Ti5NiBPbSi [Pm] was studied in GGA-PBE (remark: doubtful: it includes the strain energy of another functional's geometry), where its alloy formation enthalpy from the Amm2 parent compounds Ti$_{5}$NiBSi$_{2}$ and Ti$_{5}$NiBPb$_{2}$ equals 19.31 meV atom⁻¹.